{"compound": "CuSbF5", "space_group": "C2/c", "method": "r²SCAN+U+rVV10", "electrons per atom (filled shells, Cu 3d)": 9.1, "band centre from the valence band top (filled shells, Cu 3d) [eV]": -2.89, "electrons per atom (filled shells, Sb 5s)": 1.7, "band centre from the valence band top (filled shells, Sb 5s) [eV]": -4.96, "electrons per atom (filled shells, Sb 5p)": 1.1, "band centre from the valence band top (filled shells, Sb 5p) [eV]": -3.85}
{"compound": "CuLaSbO", "space_group": "P4/nmm", "method": "r2SCAN", "electrons per atom (filled shells, La 5d)": 1.4, "band centre from the Fermi level (filled shells, La 5d) [eV]": -3.95, "electrons per atom (filled shells, La 4f)": 0.2, "band centre from the Fermi level (filled shells, La 4f) [eV]": -3.02, "electrons per atom (filled shells, Cu 3d)": 9.7, "band centre from the Fermi level (filled shells, Cu 3d) [eV]": -2.82}
{"compound": "MoCeLi2O4", "space_group": "I-4m2", "method": "r²SCAN+U", "electrons per atom (filled shells, O 2p)": 5.0, "band centre from the valence band top (filled shells, O 2p) [eV]": -5.37}
{"compound": "RuMg3Sc4", "space_group": "P4/mmm", "method": "r2SCAN", "electrons per atom (filled shells, Sc 3d)": 2.0, "band centre from the Fermi level (filled shells, Sc 3d) [eV]": -1.30, "electrons per atom (filled shells, Ru 4d)": 7.5, "band centre from the Fermi level (filled shells, Ru 4d) [eV]": -2.20}